{"compound": "D0a Ni₃Mo", "system": "applied [010]–[001] shear of +0.75%", "method": "DFT (LDA)", "N(E) within ~0.2 eV of EF [states/eV per atom]": 0.778}
{"compound": "L12 GaFe₃", "space_group": "Pm3̄m", "system": "+3% uniaxial deformation along [001]", "method": "DFT-r2SCAN", "magnetic moment per atom [μB/atom]": 1.81}
{"compound": "MnCoPt₂ intermetallic", "space_group": "Pmmm", "method": "PET-OMat-S (machine-learned potential)", "volume [Å³/atom]": 13.0}
{"compound": "ordered BaHf₀.₅Zr₀.₅O₃", "space_group": "P4/mmm", "method": "HSE06@PBE", "calculated band-gap energy [eV]": 5.19}
{"compound": "Al4P2AsSb", "space_group": "Pmm2", "system": "-1% biaxial strain in the (010) plane", "method": "DFT-PBEsol", "calculated band-gap energy [eV]": 0.35}
{"compound": "Mo₃S₄Se₂", "system": "sheet", "method": "DFT-PBEsol", "electron affinity (EA) [eV]": 4.01}
{"compound": "MgCdZn₄O₆ (magnesium cadmium zinc oxide)", "space_group": "P2/m", "method": "DFT-PBEsol", "remark": "doubtful", "harmonic mean of the directional hole effective masses [m_e]": 0.710}
{"compound": "InGaAlP₃ (indium gallium aluminum phosphide)", "space_group": "Imm2", "system": "(001) plane strained biaxially by +3%", "method": "GW (G0W0@PBE)", "calculated band-gap energy [eV]": 1.92}
{"compound": "ordered Ge₀.₇₅Si₀.₂₅", "space_group": "R3m", "system": "(101̄0) plane strained biaxially by -3%", "method": "DFT-r2SCAN", "lowest zone-center optical phonon frequency (negative if imaginary) [1/cm]": 63.42}
{"compound": "ordered Sn₀.₁₂₅Si₀.₃₇₅Ge₀.₅", "space_group": "Amm2", "system": "(010) plane strained biaxially by -3%", "method": "DFT-PBE", "calculated band-gap energy [eV]": 0.00}
{"compound": "ScMnO3", "space_group": "R-3c", "method": "DFT-HSE06", "magnetic moment per atom [μB/atom]": 0.80}
{"compound": "SnC₃ (tin carbide)", "space_group": "Imm2", "method": "vdW-DF", "N(E) within ~0.2 eV of EF [states/eV per atom]": 0.246}